Simulation summary

[r2SCAN] (0 1 0) ScCuZn surface (space group Amm2, #38): surface energy = 1.61 J/m²
[r2SCAN+rVV10] Cd5Al2Te8 (space group I-4m2), (100) surface: surface energy = 0.38 J/m²
[r2SCAN+rVV10] (0 1 0) BaIn2Te4 surface (space group Cccm, #66): surface energy = 0.43 J/m²
[r2SCAN] (1 1 0) Ag2MgGeTe4 surface (space group I-4, #82): surface energy = 0.40 J/m²
[vdW-DF3-opt2] (0001) NbSe2 surface (space group P63/mmc, #194): surface energy = 0.24 J/m²
[r2SCAN] (0001) Mg2Ni3Si surface (space group R-3m, #166), no spin: surface energy = 1.94 J/m²
[r2SCAN] Heusler Ni2ZrIn (space group Fm-3m), (110) surface, no spin: surface energy = 1.62 J/m²
[r2SCAN] (11-20) Hf5Al3C surface (space group P63/mcm, #193): surface energy = 2.03 J/m²
[RPBE] (3 1 2) Ni2B surface (space group I4/mcm, #140), no spin: surface energy = 2.00 J/m²
[r2SCAN] (1 2 1) Zr6RuO surface (space group P-1, #2): surface energy = 1.85 J/m²
[r2SCAN+rVV10] (1 1 1) CaF2-type CoSi2 surface, no spin: surface energy = 1.91 J/m²
[r2SCAN] (4 1 1) Ga15SbN16 surface (space group Im-3m, #229) (remark: perhaps lowered by a distortion): surface energy = 0.74 J/m²
[r2SCAN] (1 1 0) BaPb2(SO4)3 surface (space group P1, #1): surface energy = 0.40 J/m²
[r2SCAN] V2Mo13 (space group P-1), (01-1) surface: surface energy = 3.20 J/m²
[r2SCAN] (1 0 1) ZrPtSi surface (space group Pnma, #62): surface energy = 2.17 J/m²
[r2SCAN] (0 2 1) Y3Ge4 surface (space group Cmcm, #63): surface energy = 1.02 J/m²
[r2SCAN] (02-21) Ca2YSbO6 surface (space group R-3, #148) (remark: may be polar): surface energy = 1.50 J/m²
[r2SCAN] (2 1 2) Ti7AgAl24 surface (space group P4/mmm, #123): surface energy = 1.66 J/m²
[r2SCAN] (0 1 0) InNbO4 surface (space group C2/m, #12): surface energy = 0.82 J/m²
[PBEsol] (1 1 1) Ti3Cd3O surface (space group Fd-3m, #227): surface energy = 0.99 J/m²
[r2SCAN] (0 1 1) orthorhombic KNbO3 surface (remark: may be polar): surface energy = 0.80 J/m²
[r2SCAN] B2AsP (space group I-42d), (100) surface: surface energy = 1.83 J/m²
[r2SCAN] (2 1 0) Ti6Fe7Al16 surface (space group Fm-3m, #225): surface energy = 2.02 J/m²
[r2SCAN] (0 0 1) LaBiSe surface (space group P4/nmm, #129): surface energy = 0.57 J/m²
[r2SCAN] (0 2 1) Be15CrO16 surface (space group Cm, #8): surface energy = 1.23 J/m²
[r2SCAN] Ca6Pt5 (space group C2/m), (001) surface: surface energy = 0.76 J/m²
[r2SCAN] (2 1 1) Ti2CrRh surface (space group P4/mmm, #123): surface energy = 2.49 J/m²
[r2SCAN] (2 1 0) Ti6InBi surface (space group Pm-3, #200): surface energy = 1.59 J/m²
[r2SCAN] (2 1 0) InAl31Sb16P16 surface (space group C2, #5): surface energy = 0.78 J/m²
[r2SCAN] (0 1 0) TmAuAl2 surface (space group Cmcm, #63): surface energy = 1.33 J/m²
[r2SCAN+rVV10] (21-30) Li3Ag3Sn surface (space group P63/m, #176): surface energy = 0.91 J/m²
[r2SCAN] Ti11ReB24 (space group R-3m), (10-11) surface: surface energy = 2.91 J/m²